Simulation summary

freestanding HfO2 membrane with (111) faces and 5 cation layers, derived from the polar oIII polymorph (Pca2_1), slab at +1.5% equibiaxial strain, polar axis along [001], coverage of 1 OH⁻ (positive face) and 1 H⁺ (negative face) per 46 Å² | r²SCAN+rVV10 (remark: not checked against measurements) | mean bond length of O bound to 2 cations (at the polarization's negative face): 2.01 Å | mean Bader charge of O bound to 2 cations (at the polarization's negative face): -1.28 e | mean bond length of O bound to 3 cations (at the polarization's negative face): 2.16 Å | mean Bader charge of O bound to 3 cations (at the polarization's negative face): -1.34 e | mean bond length of O bound to 4 cations (at the polarization's negative face): 2.18 Å | mean Bader charge of O bound to 4 cations (at the polarization's negative face): -1.33 e